DFT results

GdHg (Pm-3m, #221), (110) surface plane, 15.7 Å thick film / DFT-PBEsol / work function: 3.45 eV
L12 Ir3Ti (Pm-3m, #221), (311) surface plane, 5.8 Å thick film / DFT-r2SCAN / work function: 4.54 eV
PdV2 (P4/nmm, #129), (100) surface plane, 7.4 Å thick film / DFT (LDA) (remark: doubtful) / work function: 3.83 eV
Ir8Pd (I4/mmm, #139), (001) surface plane, 3.8 Å thick film / BEEF-vdW / work function: 5.83 eV